Within r²SCAN, a 2D form of Zn$_{3}$PbSi$_{2}$Cl$_{18}$ (remark: doubtful: the cell and its end members may not have kept one structure) is found to have a ΔE$_{mix}$ vs. isostructural 2D ZnPbCl$_{6}$ and 2D ZnSiCl$_{6}$ of 1.218 meV/atom.